First-principles data

With r2SCAN, we obtain for BaNpO4(OH)·H2O in P-1, triclinic a hole mass (at 18° from a) of 2.9 m_e, a hole mass (at 12° from [01−1]) of 6.7 m_e and a hole mass (at 20° from [011]) of 8.2 m_e. Calculations on SrAg2F6 in Cmcm, orthorhombic with r2SCAN yield a hole mass (along c) of 8.0 m_e, a hole mass (along b) of 23 m_e and a hole mass (along a) of 27 m_e. With r2SCAN+rVV10, we obtain for Tl2HgTcCl8 in P-1, triclinic a hole mass (along [1−10]) of 1.4 m_e and a hole mass (at 7° from [111]) of 26 m_e. Calculations on C8H15F3N4O4 in P2_1, monoclinic with r2SCAN+rVV10 yield a hole mass (along b) of 5.9 m_e and a hole mass (at 7° from a) of 24 m_e. With r2SCAN+rVV10, we obtain for PaO2I in Cmcm a hole mass (along a) of 0.50 m_e, a hole mass (along c) of 9.8 m_e and a hole mass (along b) of 23 m_e. With r2SCAN, we obtain for Hf2ON2 in P1, triclinic a hole mass (at 6° from [110]) of 1.9 m_e, a hole mass (at 17° from [101]) of 3.1 m_e and a hole mass (at 16° from [011]) of 3.7 m_e. Calculations on SrNb2V2O11 in R-3m, rhombohedral with r2SCAN yield a hole mass (in the ab plane) of 1.5 m_e. With r2SCAN+rVV10, we obtain for C8H5N4NaO4 in P-1 a hole mass (at 16° from a) of 8.1 m_e and a hole mass (at 8° from [101]) of 40 m_e. With r2SCAN, we obtain for La6PtO12 in R-3, rhombohedral a hole mass (in the ab plane) of 16 m_e and a hole mass (along c) of 21 m_e. Calculations on monoclinic Ba2BiSbO6 with r2SCAN yield a hole mass (at 2° from c) of 0.59 m_e, a hole mass (along b) of 0.60 m_e and a hole mass (at 2° from the normal to the bc plane) of 2.5 m_e. With r2SCAN+rVV10, we obtain for K3YPu2Se6 in C2/m, monoclinic a hole mass (along b) of 40 m_e. With r2SCAN+rVV10, we obtain for Tl2CS3 (thallium(I) trithiocarbonate) in C2/c, monoclinic a hole mass (at 18° from the normal to the ab plane) of 1.1 m_e, a hole mass (along b) of 1.2 m_e and a hole mass (at 18° from a) of 2.2 m_e.